slab model of the orthorhombic Pbcn Hf0.5Zr0.5O2 (101) surface (free-standing, 12 cation layers), indexed on a 4.9 × 5.7 × 5.2 Å cell, Hf and Zr in alternate planes, bare; r²SCAN+rVV10 (remark: this method missed its lab check); bulk-referenced out-of-plane strain between cation planes 1 and 2 (labeled from the higher-vacuum-level side) -51.6 %; bulk-referenced out-of-plane strain between cation planes 2 and 3 (labeled from the higher-vacuum-level side) 22.6 %; bulk-referenced out-of-plane strain between cation planes 3 and 4 (labeled from the higher-vacuum-level side) -5.7 %; bulk-referenced out-of-plane strain between cation planes 4 and 5 (labeled from the higher-vacuum-level side) 3.8 %; bulk-referenced out-of-plane strain between cation planes 5 and 6 (labeled from the higher-vacuum-level side) -3.3 %; bulk-referenced out-of-plane strain between cation planes 6 and 7 (labeled from the higher-vacuum-level side) 2.8 %
anatase titanium dioxide, Ga_Ti defect; r²SCAN (remark: this charge state isn't settled); on-site magnetic moment of Ga in the +2 charge state, integrated over the PAW sphere -0.01 μ_B
clean (110) surface of tungsten, reaction Mo(NtBu)2(NMe2)2 → Mo(NtBu)2(NMe2)* + NMe2* (Mo(NtBu)2(NMe2)2 = bis(tert-butylimido)bis(dimethylamido)molybdenum) at a full inhibitor layer of bis(dimethylamino)dimethylsilane (bound by SiMe2(NMe2)2 → SiC4H12N* + C2H6N*; 1.3 per nm²), 1.48 nm² cell; optB88-vdW//r²SCAN+rVV10 (remark: not checked against measurements; a product has no bond to the surface, and might desorb; the inhibitors move aside, over an unknown barrier); adsorbed-product state energy with respect to the isolated reactants 0.08 eV
the reaction CH3CH2C(O)CHCCHCHCH* + O* → CH3CHC(O)CHCCHCHCH* + OH* on Ru(0001); RPBE//rev-vdW-DF2 (remark: the barrier may be too low, as DFT didn't follow the whole path); transition-state energy relative to the separately adsorbed reactants 1.08 eV
Al6Re [No. 63], Al–Re vacancy pair; RPBE (remark: the same calculation in r2SCAN missed its lab check on diffusion in compounds; may depend on the cell's size); defect formation energy (effective), E_f^eff, for the on-stoichiometry crystal at 300 °C 1.69 eV
pristine titanium (0001) substrate, surface Ti atom (bonded to 12 Ti; 2.2 Å below the surface's top heavy atom; one of 16 alike); r²SCAN+rVV10; min. Ti-Ti bond distance 2.77 Å; longest Ti–Ti bond length 2.99 Å
Si_Al + C_N complex at the (11-20)-plane 180° domain wall in wurtzite AlN, the armchair inversion boundary, charge 0, defect at (0.333, 0.667, 0) and (-0.333, 0.333, 0) of the non-polar parent's cell, one defect per 107 Å² of wall, wall moving held flat; r²SCAN+rVV10 (remark: not checked against measurements); overall energy barrier for the domain wall to pass the defect, easier direction 2.415 eV; E_a for domain-wall motion past the defect (overall, hard direction) 2.450 eV; DW migration barrier, defect-free, same wall area 2.042 eV
Ta3Sn [No. 223], r2SCAN structure; r²SCAN; ρ₀ × λ, isotropic constant electron mean free path 10.9 ×10⁻¹⁶ Ω m²
periodic bulk crystal of NiCl2 [R-3m], etch reaction NiCl2(s) + 2 H(Me2amd)(g) → Ni(Me2amd)2(g) + 2 HCl(g) (Me2amd = N,N'-dimethylacetamidinate); HSE06-D3(BJ)//r²SCAN+rVV10 (remark: only r2SCAN+rVV10 has a lab check's verdict); ΔE_overall per atom removed 3.13 eV
3C-SiC [F-43m], Be on Si's site, charge -2, no free-carrier scattering, 1e20 defects/cm³; HSE06 (partly with r²SCAN force constants) + T-matrix and Boltzmann transport (remark: the same calculation in r2SCAN missed its lab check on dopants that give free carriers; the defect's scattering is probably a little low; the change in the bonds probably reaches beyond the atoms calculated); avg. phonon-defect relaxation rate 1/τ_def (f = 2 THz) 0.048 ns⁻¹; avg. phonon-defect relaxation rate 1/τ_def (f = 3 THz) 0.22 ns⁻¹; avg. phonon-defect relaxation rate 1/τ_def (f = 4 THz) 0.66 ns⁻¹; avg. phonon-defect relaxation rate 1/τ_def (f = 6 THz) 3.3 ns⁻¹; avg. phonon-defect relaxation rate 1/τ_def (f = 8 THz) 19 ns⁻¹; avg. phonon-defect relaxation rate 1/τ_def (f = 12 THz) 83 ns⁻¹
gaseous GeH(NH2)3, name: triaminogermane; binary-encounter-Bethe (BEB) theory on Hartree-Fock orbitals with an ωB97M-V threshold (remark: not checked against measurements); electron-impact TICS at 70 eV 11.1 Å²; electron-impact TICS at 100 eV 10.8 Å²; electron-impact TICS at 200 eV 8.65 Å²; electron-impact TICS at 500 eV 5.08 Å²; electron-impact TICS at 1000 eV 3.08 Å²
As substituting for Si at the coincidence interface of tetragonal MoSi2(110) with Si-terminated 3C-SiC(111), most stable site, one solute atom per 0.71 nm², matched at 4:9 surface cells, rotated by 0.1°, SiC strained by -2% and -2.3%; r²SCAN (remark: an idealized interface, with no sites tried inside the SiC); nearest Si neighbor distance of the As solute 2.34 Å; nearest Mo neighbor distance of the As solute 2.61 Å; Bader charge of the As solute -0.79 e; Voronoi cell volume of the As solute 15.0 Å^3
gaseous CuCl(NMe3), name: chloro(trimethylamine)copper; r²SCAN-D4//ωB97X-D3(BJ) (remark: not checked against measurements; the ion is at best metastable; a dipole-bound anion wouldn't show in this basis); electron affinity (adiabatic) -0.39 eV
CH3C(CH3)NCCHN(ads) on CoSi(100) with Co/Si termination; RPBE//rev-vdW-DF2 (remark: the same calculation in rev-vdW-DF2 missed its lab check); formation energy (gas-phase references: CH4, NH3, H2) 7.77 eV
Sc-doped rutile TiO2 with 2 Sc replacing Ti and 1 O vacancy per 8 formula units, lowest arrangement found, (001) film at 0% biaxial strain, space group Imm2; r²SCAN+rVV10 (remark: not checked against measurements); effective number of neighbours coordinating scandium 6; maximum displacement of scandium atoms from their ideal sites 0.10 Å; maximum displacement of oxygen atoms from their ideal sites 0.16 Å
h-BN [P63/mmc], Ba on B's site; DD-RSH-CAM (remark: this charge state isn't settled); nearest-neighbour Ba–N distance, charge state +2 2.54 Å; Ba off-site displacement, q = +2 1.38 Å; nearest-neighbour Ba–N distance, charge state +1 2.43 Å; Ba off-site displacement, q = +1 1.36 Å; nearest-neighbour Ba–N distance, charge state 0 2.43 Å; Ba off-site displacement, q = 0 1.35 Å
pristine TiN(100), surface Ti atom (bonded to 5 N, and to Cl of the adsorbate; 0.1 Å below the adsorbate-free surface's top heavy atom; one of 2 alike) beside intact adsorbed SiH2Cl2, coverage 0.86 per nm²; r²SCAN on r²SCAN+rVV10 geometries (remark: at best metastable, as a reacted form is lower); Q_Bader of Ti (ground state) 1.81 e; Bader charge of Ti with the core hole (hole charge included) 1.43 e
aqueous-phase scission of the silicon–oxygen bond in Si(OH)2F-OSiH3 (a molecular model for SiO2) by the H2PO4⁻ ion, 3 further explicit waters, etchant at 1 mol/L, associative path; PBE0-D3(BJ)/SMD//B3LYP-D4 (remark: this method missed its lab check); ΔG_RC relative to isolated reactants (T = 25 °C) -1.9 kJ/mol; ΔG‡(TS1) vs. separated reactants (Si–O formation, 25 °C) 16.9 kJ/mol; Gibbs free energy of the first intermediate (adduct) relative to the separated reactants at 25 °C 7.3 kJ/mol; Gibbs free energy of the second intermediate (adduct) relative to the separated reactants at 25 °C 42.0 kJ/mol; ΔG‡ for Si-O bond cleavage via TS3 measured from the separated reactants at 25 °C 45.7 kJ/mol; free energy of the product complex with respect to the isolated reactants at 25 °C 4.8 kJ/mol
splitting of chemisorbed CH3N into adsorbed CH2N and a hydrogen adatom on Si-terminated WSi2(112) with the tetragonal structure; rev-vdW-DF2 (remark: the surface itself rearranges); breaking C-H bond distance at the TS 1.76 Å; magnitude of the imaginary vibrational wavenumber at the saddle point, slab kept rigid 765 cm⁻¹; q_ads(TS), net Bader charge -1.61 e; ZPE(TS) − ZPE(reactant state) -0.18 eV
cyclo[CCCCHCHCH](ads) on Al3Ti(110), Al-terminated; rev-vdW-DF2; minimum bond length from adsorbed-species carbon to surface titanium 2.03 Å; minimum bond length from adsorbed-species carbon to surface aluminum 2.08 Å; maximum C–C bond distance in the adsorbate 1.47 Å; C–H bond length in the adsorbate 1.09 Å
H-covered Ge(001)-2×1, strained by −3.0% in its plane, reaction H* + H* → H2(g) (recombinative desorption) at neighbouring atoms of two dimers in one row (Ge-H and Ge-H), 2.41 nm² cell; RPBE//r²SCAN+rVV10 (remark: not checked against measurements); reaction energy to the separated products 1.06 eV; surface reaction energy excluding product desorption 1.32 eV; product desorption energy -0.26 eV
clean (110) surface of molybdenum, reaction [C6H17N2Si]* + Mo(CO)6 → [C6H17N2Si]Mo(CO)5* + CO at a full inhibitor layer of bis(dimethylamino)dimethylsilane (bound by SiMe2(NMe2)2 → SiC6H17N2* + ½ H2; 2.0 per nm²), 1.54 nm² cell; optB88-vdW//r²SCAN+rVV10 (remark: not checked against measurements; an unconfirmed saddle; other bonds change too); saddle-point energy relative to the isolated reactants 1.42 eV; energy barrier with respect to the adsorbed state 2.08 eV
Σ9 (111)/(-1-15)[1-10] asymmetric tilt grain boundary in bcc Ta; RPBE (remark: the same calculation in r2SCAN missed its lab check; may depend on the cell's size); grain-boundary energy, γ_GB 1.293 J/m^2
IGZO [No. 10], F_O-Li_Zn complex, Ga and Zn ordered in rows, charge +1, spin 1/2, on the O site with 3 In and 1 Zn at a mean 2.12 Å, about Cs symmetry, nucleus: Zn with 4 O at 1.93 to 1.98 Å, 2.53 Å from the atom with the most spin; r²SCAN on HSE06 geometries (remark: the isotropic part lacks core polarization); isotropic part of the zinc-67 hyperfine coupling -19.8 MHz; axial hyperfine parameter b(⁶⁷Zn) (where A∥ = a + 2b) 4.13 MHz